DFT results

## aqueous [Al(C3H2O4)(H2O)4]⁺ ion, octahedral, singlet, ligand bound by 2 carboxyl O; ligand, in any protonation state: malonate
B3LYP-D4/C-PCM with 12 explicit outer waters results
mean bond length from Al to the ligand's carboxyl O: 1.879 Å
mean bond length from Al to water: 1.909 Å
number of hydrogen bonds donated to the outer waters: 8
number of hydrogen bonds accepted from the outer waters: 3

## aqueous [Al(C4H5O6)(H2O)4]²⁺, octahedral, singlet, ligand bound by 1 alcohol OH and 1 carboxyl O, protonated at alcohol O, carboxyl O and coordinated alcohol O; ligand, in any protonation state: L-tartrate
B3LYP-D4/C-PCM with 12 explicit outer waters results
mean bond length from Al to the ligand's carboxyl O: 1.904 Å
mean bond length from Al to the ligand's alcohol OH: 1.912 Å
mean bond length from Al to water: 1.906 Å
number of hydrogen bonds donated to the outer waters: 9
number of hydrogen bonds accepted from the outer waters: 1

## [Al(C2O4)3]³⁻ trianion in the aqueous phase, octahedral, singlet, ligand bound by 6 carboxyl O; ligand, in any protonation state: oxalate
B3LYP-D4/C-PCM with 12 explicit outer waters results
mean bond length from Al to the ligand's carboxyl O: 1.903 Å
number of hydrogen bonds donated to the outer waters: 0.00
number of hydrogen bonds accepted from the outer waters: 11

## [Al(C6H8N3O2)(H2O)3]2+ in water, octahedral, singlet, ligand bound by 1 amine N, 1 carboxyl O and 1 ring N, protonated at ring N; ligand, in any protonation state: L-histidinate
B3LYP-D4/C-PCM with 12 explicit outer waters results
mean bond length from Al to the ligand's carboxyl O: 1.874 Å
mean bond length from Al to the ligand's ring N: 1.996 Å
mean bond length from Al to the ligand's amine N: 2.031 Å
mean bond length from Al to water: 1.916 Å
number of hydrogen bonds donated to the outer waters: 8
number of hydrogen bonds accepted from the outer waters: 2

## aqueous [Al(C6H13NO4)(OH)(H2O)4]²⁺, octahedral, singlet, ligand bound by 1 carboxyl O, protonated at alcohol O ×2 and amine N; ligand, in any protonation state: bicinate
B3LYP-D4/C-PCM with 12 explicit outer waters results
mean bond length from Al to the ligand's carboxyl O: 1.929 Å
mean bond length from Al to hydroxide: 1.823 Å
mean bond length from Al to water: 1.930 Å
number of hydrogen bonds donated to the outer waters: 8
number of hydrogen bonds accepted from the outer waters: 4

## aqueous [Al(C4H5NO4)(H2O)3]⁺, octahedral, singlet, ligand bound by 1 amine N and 2 carboxyl O; ligand, in any protonation state: L-aspartate
B3LYP-D4/C-PCM with 12 explicit outer waters results
mean bond length from Al to the ligand's carboxyl O: 1.893 Å
mean bond length from Al to the ligand's amine N: 2.016 Å
mean bond length from Al to water: 1.910 Å
number of hydrogen bonds donated to the outer waters: 8
number of hydrogen bonds accepted from the outer waters: 4

## [Al(C10H12N2O8)(OH)]²⁻ in aqueous solution, octahedral, singlet, ligand bound by 2 amine N and 3 carboxyl O; ligand, in any protonation state: ethylenediaminetetraacetate
B3LYP-D4/C-PCM with 12 explicit outer waters results
mean bond length from Al to the ligand's carboxyl O: 1.888 Å
mean bond length from Al to the ligand's amine N: 2.153 Å
mean bond length from Al to hydroxide: 1.791 Å
number of hydrogen bonds donated to the outer waters: 1
number of hydrogen bonds accepted from the outer waters: 10